Crystal & Symmetry & System & Functional & Remark & Result \\
\hline
Ni$_9$Fe$_2$Mn (0001) surface & No. 164 & 12.1 Å film & PBEsol & - & average DOS within approximately ±0.2 eV of the Fermi level 0.869 states/eV per atom; spin polarization near E$_F$ -48.96 %; maximum spin magnetic moment on a single atom 3.022 Bohr magnetons \\
VSe$_2$ (vanadium diselenide) & No. 164 & - & r2SCAN & not the ground state & average DOS within approximately ±0.2 eV of the Fermi level 0.422 states/eV per atom; avg. Fermi velocity v$_F$ 2.655 10⁵ m/s; spin polarization near E$_F$ 45.94 %; maximum spin magnetic moment on a single atom 1.101 Bohr magnetons \\
FeRuTaSc (110) surface & No. 99 & 8.7 Å film & RPBE & - & average DOS within approximately ±0.2 eV of the Fermi level 0.797 states/eV per atom; spin polarization near E$_F$ -23.43 %; maximum spin magnetic moment on a single atom 0.910 Bohr magnetons \\
Al$_2$NiCo & No. 123 & - & PBE & - & average DOS within approximately ±0.2 eV of the Fermi level 0.584 states/eV per atom \\
Al$_6$Cu$_2$NiCo & No. 156 & - & LDA & - & average DOS within approximately ±0.2 eV of the Fermi level 0.225 states/eV per atom \\
VRuO$_4$ (010) surface & No. 65 & 9.9 Å film & LDA & - & average DOS within approximately ±0.2 eV of the Fermi level 0.681 states/eV per atom \\
Fe$_2$BaPAs (100) surface & No. 107 & 7.8 Å film & PBE & doubtful & average DOS within approximately ±0.2 eV of the Fermi level 1.451 states/eV per atom \\
Au$_2$PtIr (11$\bar{2}$0) surface & No. 187 & 6.9 Å film & PBE & - & average DOS within approximately ±0.2 eV of the Fermi level 0.962 states/eV per atom \\
FeB-type hafnium monosilicide (100) surface & No. 62 & 10.3 Å film & PBEsol & - & average DOS within approximately ±0.2 eV of the Fermi level 0.546 states/eV per atom \\
Mo$_2$W (0001) surface & No. 164 & 8.2 Å film & PBEsol & - & average DOS within approximately ±0.2 eV of the Fermi level 0.801 states/eV per atom \\
TiNbRu4Al2 & R-3m & (10-10) surface, 6.3 Å film & r2SCAN & - & average DOS within approximately ±0.2 eV of the Fermi level 0.629 states/eV per atom \\
Mo$_2$Nb$_2$Ta$_2$C$_3$ (001) surface & No. 12 & 14.0 Å film & PBE & - & average DOS within approximately ±0.2 eV of the Fermi level 0.510 states/eV per atom \\